DFT results

Q: What does r²SCAN on HSE06 geometries give for Sc_Si in low quartz (silica) (charge 0, spin 1/2, about C1 symmetry, nucleus: O with 1 Si at 1.67 Å and 1 Sc at 2.11 Å, with the most spin) (remark: HSE06, which gave the structure, may spread the hole too far; in a test radical the isotropic part was over 25% off the all-electron value)?
A: The ¹⁷O hyperfine coupling (A_xx + A_yy + A_zz)/3 is -77.3 MHz and the oxygen-17 anisotropic hyperfine constant b, defined by A∥ = a + 2b is -103 MHz.

Task: estimate the r²SCAN on HSE06 geometries result for the (H_i–N_i) defect complex in m-hafnium oxide (charge -1, spin 1/2, about C1 symmetry, nucleus: O with 4 Hf at 2.10 to 2.28 Å and 1 H at 2.20 Å, 2.58 Å from the atom with the most spin) (remark: this charge is never the stable one; in a test radical the isotropic part was over 25% off the all-electron value).
Answer: ¹⁷O hyperfine coupling (A_xx + A_yy + A_zz)/3 -11.0 MHz and oxygen-17 anisotropic hyperfine constant b, defined by A∥ = a + 2b -3.07 MHz

Q: What does DD-PBE0 on HSE06 geometries give for the (Si_Al–H_i) defect complex in α-alumina in R-3c, No. 167 (charge -1, spin 1/2, about C3 symmetry, nucleus: O with 4 Al at 1.85 to 1.98 Å, 3.94 Å from the atom with the most spin, mean of 3 alike)?
A: The ¹⁷O hyperfine coupling (A_xx + A_yy + A_zz)/3 is -4.27 MHz, the oxygen-17 anisotropic hyperfine constant b, defined by A∥ = a + 2b is -0.44 MHz, the e²qQ/h for ¹⁷O is 2.33 MHz and the ∫(ρ↑ − ρ↓) dV over the atom's Voronoi cell is 0.003 electrons.